compound & space group & method & E$_{coh}$ [eV/atom] & experiment \\
\hline
Ba$_{2}$AuSb & Fm$\bar{3}$m & AFQMC & 3.588 & - \\
Te & C2 & AFQMC & 2.341 & Te (P3121): cohesive energy 196.7 kJ/mol (standard enthalpy of atomisation) \\
As$_{3}$SeS$_{2}$Cl$_{3}$ & R3 & AFQMC & 2.752 & - \\
Ba$_{2}$SI$_{2}$ & C2/m & AFQMC & 4.068 & - \\
wurtzite AlN & P6$_{3}$mc & AFQMC & 5.857 & cohesive energy 5.76 eV per atom (heats of formation) \\
MgHgO$_{2}$ & R$\bar{3}$m & AFQMC & 3.599 & - \\
InBiS$_{2}$ & Cm & AFQMC & 3.203 & - \\
AsSeBr & P2$_{1}$/m & AFQMC & 2.605 & - \\
KBaHgBi & F-43m & AFQMC & 2.161 & - \\
Mg2C3 & Pnnm & AFQMC & 5.061 & - \\
CaS2 & Immm & AFQMC & 4.088 & - \\
Al$_{6}$AsN$_{5}$ & P31m & AFQMC & 5.357 & - \\